short-circuited CoSi2(111)/HfO2(111)/CoSi2(111) capacitor with a ferroelectric Pca2_1 film and Si-terminated electrodes, 6 cation planes thick, fluorite-type CoSi2 strained to fit the film, abrupt single-domain model, polarization counted from cubic fluorite | r²SCAN+rVV10 (remark: not checked against measurements; the electrode is strained by up to 5.3%) | out-of-plane zero-field polarization of the structure in the film's middle (counted from cubic fluorite) 35.1 μC/cm² | electric displacement field in the film's middle 36.0 μC/cm² | out-of-plane strain in the film's middle (relative to the bulk at the same in-plane lattice) 0.1 %